DFT results

BaMgYTaO6 (F-43m, No. 216) was studied in SevenNet-l3i5 (machine-learned potential), where its heat of formation equals -2.88 eV per atom.
Within RPA@r2SCAN, IrPtGe2Si2 (R-3m) is found to have a heat of formation of -0.28 eV per atom.
Within revTPSS, Fe2MnPt (Fm-3m, No. 225) (remark: doubtful: it includes the strain energy of another functional's geometry) is found to have a heat of formation of 0.03 eV per atom.
ordered Hg0.25Cd0.75S0.25Te0.75 (R3m, No. 160) was studied in MACE-MPA-0 (machine-learned potential), where its heat of formation equals -0.42 eV per atom.
Within r2SCAN, VPd4Au3 (Fmmm, No. 69) is found to have a heat of formation of -0.19 eV per atom.
Within r2SCAN, Hf2TaPtSi4 (Pmm2) is found to have a heat of formation of -0.38 eV per atom.
Within HSE06, Sc2Y2GaAs5 (R-3m, No. 166) (remark: doubtful: it includes the strain energy of another functional's geometry) is found to have a heat of formation of -1.27 eV per atom.
BeSn2ZnTe4 (C2/m, No. 12) was studied in r2SCAN (remark: doubtful: it includes the strain energy of another functional's geometry), where its heat of formation equals -0.11 eV per atom.